Within r²SCAN+rVV10, a top Al atom (originally bonded to 6 F) carrying 2 Cl (the surface has 2 F fewer) on α-AlF₃(011̄2) at the hexacoordinated surface site (1.92 nm² cell) (remark: a state may be metastable) is found to have a q_Bader(Al) of 2.61 e, a sum of the Bader charges of the ligands of -1.59 e, an outward relaxation of the Al atom of -0.10 Å, a shortest aluminum–surface bond length of 1.78 Å and a residual coordination number of the Al atom to the surface of 4.